Computed values

With PBEsol, we obtain for MnCoB2 [I-4m2] a lattice constant a of 2.918 Å, a lattice constant c of 14.65 Å, a density of 7.214 g/cm³ and a mean distance to the nearest neighbour of 1.945 Å. Calculations on InAlSb2 [P-4m2] with CHGNet 0.3.0 (machine-learned potential) yield a volume of 33.3 Å³/atom. With PBEsol, we obtain for BaCaO6Ru2 [P4/mmm, #123] (under 10 GPa pressure) a volume of 11.5 Å³/atom. Calculations on SrCaTi2O6 [Cmmm] (-1% biaxial strain in the (001) plane) with r2SCAN yield a volume of 11.5 Å³/atom. Calculations on W2Mo2S7Se [Cm] (+1% uniaxial strain along [001]) with PBE+D3(BJ) yield a computed smallest direct gap of 1.424 eV. Calculations on a sheet of NbWS2Te2 (-1% biaxial strain in its plane) with PET-MAD-S 1.6 (machine-learned potential) yield an energy relative to the unstrained cell of 2.492 meV/atom and a mean in-plane stress, positive in tension of -1.205 N/m. With LDA, we obtain for Ti7CN6 [R-3m] a density of states within about 0.4 eV of the Fermi level of 0.396 states/eV per atom. With PET-OMat-S (machine-learned potential), we obtain for Cu2S4ZnZr [I-4, #82] a shear modulus (Hill average) of 20.02 GPa, a Young's modulus (Hill average) of 55.09 GPa, an elastic constant C11 of 90.24 GPa, an elastic constant C12 of 63.98 GPa, an elastic constant C13 of 65.76 GPa and an elastic constant C33 of 93.42 GPa.